Computed values

We ran PBEsol on r2SCAN+rVV10 geometries on a free-standing (111) film of 8 cation layers cut from monoclinic (P21/c) HfO2 (with 4 H2O taken up on each face per 49 Å² cell) (remark: not checked against measurements) and found that its energy with respect to the bulk monoclinic (P21/c) phase and isolated H2O at 0 K is -45.4 meV per cation.